Computed values

Within Boltzmann equation in r²SCAN, CaCu2Zn9 in I41/amd (temperature: 300) is found to have a mean width of the phonons, as a share of their frequency, at 300 K by the Boltzmann equation in r2SCAN of 2.90 % and a share of the lattice thermal conductivity that is tunnelling between modes at 300 K by the Boltzmann equation in r2SCAN of 23.00 %.
TbTiSi in P4/nmm, #129 (temperature: 300) was studied in Boltzmann equation in r²SCAN, where its mean width of the phonons, as a share of their frequency, at 300 K by the Boltzmann equation in r2SCAN equals 0.83 % and its share of the lattice thermal conductivity that is tunnelling between modes at 300 K by the Boltzmann equation in r2SCAN equals 0.38 %.